DFT results

compound  system  method  remark  quadrupole coupling C_Q of ²H [MHz]  field-gradient asymmetry η
a-InGaZnO4 at a low density of 5.53 g/cm³  H atom (neighbours Ga at 1.69 Å (which has 3 O), In at 1.92 Å (4 O); nearest O at 2.68 and 2.74 Å) at an O vacancy holding one H (charge -1; as H on metal; the missing O was bonded to 3 In and 1 Ga; nearest metals Zn at 1.4 Å, In at 1.8 Å, In at 2.3 Å, Ga at 3.0 Å and Ga at 3.5 Å)  LAK on r2SCAN geometries  such values missed their lab check, which had only other elements; a learned potential made the glass; metals trap two of the electrons, and in HSE06 such forms are almost never as stable as charge +1; includes a lasting rearrangement of the glass  0.064  0.36